Calculations on Sn5Te6 [#12] with HSE06 yield a near-Fermi-level density of states (DOS, window half-width ≈ 0.4 eV) of 0.450 states/eV per atom.
Calculations on neutral Va_N in N3Ta2W [#143] (supercell size: 36 atoms) with r²SCAN yield a near-Fermi-level density of states (DOS, window half-width ≈ 0.4 eV) of 0.320 states/eV per atom.
Calculations on Ru2CuAl3 [P4/nmm] with r2SCAN+SOC yield a near-Fermi-level density of states (DOS, window half-width ≈ 0.4 eV) of 0.315 states/eV per atom.
Calculations on Sn substituting for Al (site 1 of 4) in NiCu5Al4 [P3m1] (8.33% Sn) with PBEsol yield a near-Fermi-level density of states (DOS, window half-width ≈ 0.4 eV) of 0.494 states/eV per atom, a spin polarization near EF of -7.87 % and a largest single-site spin moment (m_max) of 0.196 Bohr magnetons.
Calculations on rhombohedral perovskite CuLaO3 with r²SCAN yield a near-Fermi-level density of states (DOS, window half-width ≈ 0.4 eV) of 0.242 states/eV per atom.
Calculations on Al2CuPtTi2 [#187] with LDA yield a near-Fermi-level density of states (DOS, window half-width ≈ 0.4 eV) of 0.834 states/eV per atom.
Calculations on a neutral Se vacancy (site 1 of 3) in NbW2S3Se3 [P3m1] (36-atom cell) with LDA yield a near-Fermi-level density of states (DOS, window half-width ≈ 0.4 eV) of 0.158 states/eV per atom.
With r2SCAN+rVV10, we obtain for Hf_V (site 1 of 2) in MoNbTe8V2 [#25] (substituted fraction x = 1/4) a near-Fermi-level density of states (DOS, window half-width ≈ 0.4 eV) of 0.489 states/eV per atom, a spin polarization near EF of 9.01 %, a total spin moment per cell of 5.08 Bohr magnetons and a largest single-site spin moment (m_max) of 1.499 Bohr magnetons.
Calculations on Pd13Pt3 [#38] with PBEsol yield a near-Fermi-level density of states (DOS, window half-width ≈ 0.4 eV) of 1.657 states/eV per atom.
With HSEsol, we obtain for neutral Va_Ni in Nb3Ni [#223] (supercell size: 32 atoms) a near-Fermi-level density of states (DOS, window half-width ≈ 0.4 eV) of 0.831 states/eV per atom.
Calculations on Ca2Pt3RhSn4 [#115] with PBEsol yield a near-Fermi-level density of states (DOS, window half-width ≈ 0.4 eV) of 0.459 states/eV per atom.
Calculations on Nb_Ta (8-fold site) in AlRu4Ta3 [#166] (substituted fraction x = 1/12) with r²SCAN yield a near-Fermi-level density of states (DOS, window half-width ≈ 0.4 eV) of 0.742 states/eV per atom.
With r2SCAN+rVV10, we obtain for a neutral Sr vacancy in SrIn5 [F-43m] (24-atom cell) (remark: doubtful) a near-Fermi-level density of states (DOS, window half-width ≈ 0.4 eV) of 0.466 states/eV per atom.
With r2SCAN+D3(BJ)-ATM, we obtain for Ta_Sn (site 4 of 4) in S6SeSn4Te [#156] (substituted fraction x = 1/16) a near-Fermi-level density of states (DOS, window half-width ≈ 0.4 eV) of 0.168 states/eV per atom.
Calculations on W substituting for Ta in TaPt2Pd [Pmmn] (1 in 8) with r2SCAN+SOC yield a near-Fermi-level density of states (DOS, window half-width ≈ 0.4 eV) of 0.452 states/eV per atom.
With r²SCAN, we obtain for Pt_Si in γ-Nb5Si3 (8.33% Pt substitution) a near-Fermi-level density of states (DOS, window half-width ≈ 0.4 eV) of 0.641 states/eV per atom.